Simulation summary

Crystal & Space group & Method & Mixing energy relative to VNi$_{2}$Ga and ZrNi$_{2}$Ga in the Fm$\bar{3}$m structure [meV/atom] \\
\hline
Ga$_{2}$Ni$_{4}$VZr & P4/mmm, #123 & RPA@r2SCAN & -6.120 \\